{"formula": "Al2NP", "sg": "P-4m2", "case": "neutral P interstitial, 32-atom cell", "xc": "rMS-RPBEl", "remark": "doubtful: the average over energy may be far from the value at the Fermi level itself, and can even change the other way", "DOS within ~0.4 eV of EF [states/eV per atom]": 0.107}
{"formula": "MgCu2Zn4", "sg": "I4/mmm", "xc": "DFT (PBEsol)", "DOS within ~0.4 eV of EF [states/eV per atom]": 0.295}
{"formula": "4H(b)-TaSe2", "case": "P substitutional on Se (site 1 of 2), 1 in 24", "xc": "rVV10", "DOS within ~0.4 eV of EF [states/eV per atom]": 0.571}
{"formula": "Cu1 Ir2 Ti1", "sg": "P4/mmm, No. 123", "xc": "hybrid DFT (HSE06)", "DOS within ~0.4 eV of EF [states/eV per atom]": 0.608}
{"formula": "Hf2 Se3 Te3 Ti1", "sg": "P3m1, No. 156", "case": "As substitutional on Te (site 3 of 3), 1 in 12", "xc": "HSE06+D3(BJ)", "DOS within ~0.4 eV of EF [states/eV per atom]": 0.122}
{"formula": "Co9 Ti1 V2", "sg": "P4/mmm, No. 123", "case": "Mo substitutional on vanadium, 1 in 8", "xc": "mBEEF", "DOS within ~0.4 eV of EF [states/eV per atom]": 0.715}
{"formula": "Cr1 Mn1 Se4", "case": "free-standing 2D crystal", "xc": "DFT (r2SCAN)", "DOS within ~0.4 eV of EF [states/eV per atom]": 0.348, "spin polarization near the Fermi level [%]": 57.68, "highest spin moment of any atom [μB]": 3.306}
{"formula": "Al1 Ca1 Cu1", "sg": "I4/mmm, No. 139", "case": "neutral interstitial Cu, 30-atom cell", "xc": "DFT (r2SCAN)", "DOS within ~0.4 eV of EF [states/eV per atom]": 0.338}
{"formula": "Ni3 Ru1 V4 Zr4", "sg": "Amm2, No. 38", "case": "neutral Ru-on-Zr antisite defect (next to 6 Ni, 1 Ru, 5 V and 4 Zr), 36-atom cell", "xc": "HISS", "DOS within ~0.4 eV of EF [states/eV per atom]": 0.636}
{"formula": "Pt4 S4 Se3 Te1", "sg": "Pm, No. 6", "case": "Sb substitutional on S (site 3 of 4), 1 in 8", "xc": "mBEEF", "DOS within ~0.4 eV of EF [states/eV per atom]": 0.205}
{"formula": "WMo3P6As2", "sg": "Cm", "xc": "DFT (PBEsol)", "DOS within ~0.4 eV of EF [states/eV per atom]": 0.195, "Voigt–Reuss–Hill shear modulus [GPa]": 129.6, "VRH-averaged elastic modulus E [GPa]": 315.5, "polycrystalline Poisson's ratio ν (Hill average)": 0.217, "longitudinal sound speed in the polycrystalline material [km/s]": 6.922, "isotropic aggregate VS [km/s]": 4.162}
{"formula": "Al8 Ni1 Y2", "sg": "P4/mmm, No. 123", "case": "neutral vacancy on the Al sublattice (site 2 of 3), 33-atom cell", "xc": "DFT (PBEsol)", "DOS within ~0.4 eV of EF [states/eV per atom]": 0.331}
{"formula": "Au9 La1 Zn3", "sg": "P-1, No. 2", "case": "neutral vacancy on the Au sublattice (12-fold site), 26-atom cell", "xc": "r²SCAN+D3(BJ)-ATM+SOC", "DOS within ~0.4 eV of EF [states/eV per atom]": 0.331}
{"formula": "Ba3 Mg2 Zn1", "sg": "P4/mmm, No. 123", "xc": "DFT (LDA)", "DOS within ~0.4 eV of EF [states/eV per atom]": 0.837}
{"formula": "Ca2 Cu1 Ir1 N1", "sg": "P4/mmm, No. 123", "xc": "r²SCAN-L", "DOS within ~0.4 eV of EF [states/eV per atom]": 0.364}
{"formula": "Ru2PdNiSiGe3", "sg": "Cm", "xc": "DFT (PBEsol)", "DOS within ~0.4 eV of EF [states/eV per atom]": 0.377, "alloy formation enthalpy from the Pm parent compounds Ru2PdNiGe4 and Ru2PdNiSi4 [meV per atom]": 5.901}
{"formula": "Ca2 Cu1 Mg2 Se5", "sg": "Imm2, No. 44", "xc": "hybrid DFT (HSE06)", "DOS within ~0.4 eV of EF [states/eV per atom]": 0.235}
{"formula": "CuAg", "sg": "Pmma", "xc": "M11-L", "DOS within ~0.4 eV of EF [states/eV per atom]": 0.276}
{"formula": "Co1 Ru1 Sc6", "sg": "I4/mmm, No. 139", "xc": "vdW-DF2", "DOS within ~0.4 eV of EF [states/eV per atom]": 1.317, "highest spin moment of any atom [μB]": 0.000}
{"formula": "L12 TiAl3", "case": "Ag substitutional on Ti, 1 in 8", "xc": "BEEF-vdW", "DOS within ~0.4 eV of EF [states/eV per atom]": 0.508}
{"formula": "Ba2YPdO6", "sg": "Fm-3m", "case": "neutral Ba interstitial, 40-atom cell", "xc": "hybrid DFT (HSE06)", "DOS within ~0.4 eV of EF [states/eV per atom]": 0.550}
{"formula": "AgAu3Cu2Sn2", "sg": "Pm", "xc": "DFT (PBEsol)", "DOS within ~0.4 eV of EF [states/eV per atom]": 0.337}
{"formula": "V2MoMn", "sg": "P4/mmm", "case": "neutral Mo vacancy, 32-atom cell", "xc": "HSEsol", "DOS within ~0.4 eV of EF [states/eV per atom]": 0.524}
{"formula": "Fe4 Mn1 Ni1 Pt4", "sg": "P4mm, No. 99", "xc": "DFT (LDA)", "remark": "not the ground state", "DOS within ~0.4 eV of EF [states/eV per atom]": 1.000, "spin polarization near the Fermi level [%]": -29.62, "highest spin moment of any atom [μB]": 3.339}
{"formula": "Au1 Co1 La6 Rh2", "sg": "R3, No. 146", "case": "Pd substitutional on Rh (next to 1 Au and 6 La), 1 in 8", "xc": "vdW-DF-C09", "DOS within ~0.4 eV of EF [states/eV per atom]": 0.883}
{"formula": "Al3 Cr1 Ge2 Hf3", "sg": "P31m, No. 157", "case": "neutral interstitial Hf, 27-atom cell", "xc": "AM05", "DOS within ~0.4 eV of EF [states/eV per atom]": 0.586}
{"formula": "Al16 Pt7 Ti6", "sg": "Fm-3m, No. 225", "case": "Pd substitutional on Pt (site 1 of 2), 1 in 7", "xc": "hybrid DFT (HSE06)", "DOS within ~0.4 eV of EF [states/eV per atom]": 0.231}
{"formula": "Pt3Al", "sg": "P4/mbm", "case": "Rh substituting for Pt (site 3 of 3), 1 in 24", "xc": "HISS", "DOS within ~0.4 eV of EF [states/eV per atom]": 0.384}
{"formula": "S5 Se3 Ta1 W3", "sg": "Pm, No. 6", "case": "neutral vacancy on the S sublattice (site 5 of 5), 24-atom cell", "xc": "rVV10", "remark": "doubtful: the average over energy may be far from the value at the Fermi level itself, and can even change the other way", "DOS within ~0.4 eV of EF [states/eV per atom]": 0.163}
{"formula": "V2Co3NiSi6", "sg": "R3m", "case": "neutral Si vacancy (site 3 of 6), 36-atom cell", "xc": "BEEF-vdW", "DOS within ~0.4 eV of EF [states/eV per atom]": 0.504}
{"formula": "Al1 Au1 Lu1", "sg": "P31m, No. 157", "xc": "DFT (r2SCAN)", "DOS within ~0.4 eV of EF [states/eV per atom]": 0.454}
{"formula": "Y2Pt2Bi", "sg": "P4/mbm", "case": "neutral Pt-on-Y antisite, 30-atom cell", "xc": "r²SCAN+SOC", "DOS within ~0.4 eV of EF [states/eV per atom]": 0.442}